DFT results

According to HSE06, a (110)-oriented surface of cubic Y2IrNi in Fm-3m (film 9.5 angstroms in thickness) has a density of states within about 0.2 eV of the Fermi level of 0.502 states/eV per atom.